Simulation summary

Compound & Symmetry & Case & Theory & Result \\
\hline
gallium iron oxide (GaFe$_3$O$_6$) & R3, rhombohedral & - & PBEsol & volume 9.2 Å³ per atom \\
ordered Hf$_{0.5}$Zr$_{0.5}$C & R$\bar{3}$m, rhombohedral & (10$\bar{1}$0) face, 5.7 Å film & PBE & work function 3.93 eV \\